DFT results

Compound  Space group  Case  Theory  Remark  M_tot per cell [μ_B]  Maximum local spin moment [μ_B]
ordered SnS1.5Se0.5  Imm2  aluminum substitutional on tin (next to 5 S and 1 Se), 12.5% Al substitution  GGA-PBEsol  doubtful  0.238  0.057